DFT results

TlCuZrTe3 (Cmcm, #63) was studied in HSE06 hybrid DFT, where its volume equals 28.8 Å³/atom.
Within r2SCAN meta-GGA, Cs6Au3Hg (P2_1/m, #11) is found to have a volume of 55.3 Å³/atom.